DFT results

LC-ωPBE-D3(BJ)/SMD//B3LYP-D4 run on Ge–Ge bond cleavage by water in the Ge cluster model Ge(GeH3)F2-GeH3 in the aqueous phase, pure water, 3 explicit water molecules added, direct reaction, no adduct formed (remark: this method missed its lab check; ωB97M-V's barriers for Ge and SiGe are far above those from measured etch rates) finished: Δ‡G at 25 °C (greatest increase from the reactants or any preceding local minimum) = 158.7 kJ/mol, common logarithm of the transition-state theory (TST) rate per bond per second in pure water at 25 °C = -15.0
ωB97M-V/C-PCM//B3LYP-D4 run on breaking of the Si-N bond by OH⁻(aq) in SiN_x modeled as the cluster Si(OH)3-NHSiH3, extra explicit waters: 3, etchant: 1 M, mechanism: associative (remark: this method missed its lab check; ωB97M-V's Si-N barriers are far below those from measured etch rates) finished: Δ‡G at 25 °C (greatest increase from the reactants or any preceding local minimum) = 58.8 kJ/mol, base-10 logarithm of the per-bond Eyring rate in s⁻¹ at 25 °C and an etchant concentration of 1 mol L⁻¹ = 2.5